Calculated properties

DFT-r2SCAN predicts that AlBAs2 in #160 (at 20 GPa) has a change in cell volume of -14.57 %.